Within r2SCAN+rVV10, the reaction O-Zr(NEtMe)3* → O-ZrH(NEtMe)2* + MeN=CHMe (β-hydride elimination; following O-H* + Zr(NEtMe)4 → O-Zr(NEtMe)3* + HNEtMe; the grafted Zr is bonded to one O and one OH of the surface) on SiO2(101) (α-cristobalite, 4.9 single silanols/nm²) (A_cell = 1.63 nm²) (remark: not checked against measurements) is found to have an energy barrier of 1.54 eV, a reverse barrier from the adsorbed products of 0.25 eV and an overall kinetic barrier (largest E_later − E_earlier over all pairs of states, counting desorption) of 2.38 eV.
Sc on Hf's site next to interstitial H in HfO2 in Pca21 (charge -1, spin 1/2, about C1 symmetry, nucleus: Hf with 7 O at 2.05 to 2.22 Å, 4.68 Å from the atom with the most spin) was studied in PBEsol on HSE06 geometries (remark: hardly checked against measurements for such a metal; this charge is never the stable one; the electron may be partly the host's own; the orbital term is left out, and may be large; the isotropic part lacks core polarization), where its isotropic hyperfine coupling constant of ¹⁷⁷Hf equals 34.5 MHz and its dipolar ¹⁷⁷Hf hyperfine coupling constant T (A∥ = a_iso + 2T) equals 0.94 MHz.
Within r2SCAN on PBEsol geometries, amorphous Ni72Al18C10 (melt-quenched, begun with parallel moments) (remark: some light atoms bonded to each other; this functional tends to overestimate metals' moments; a learned potential made the glass) is found to have a DOS at the Fermi level of 0.67 states/(eV atom).
Within HSE06-D3(BJ)//r2SCAN+rVV10, the etch step SOCl2(g) → Cl (on 1 Ni) + SOCl (on 2 Ni and 1 O), with the surface's Ni-O parted (SOCl2 breaking its S-Cl bond) on clean NiO(100) (1.38 nm² slab cell) (remark: not checked against measurements; no Hubbard U; the path starts from an adduct; the saddle covers only a later part of the step; the saddle covers only part of the step; the saddle may be that of another motion) is found to have a reverse barrier of 0.21 eV.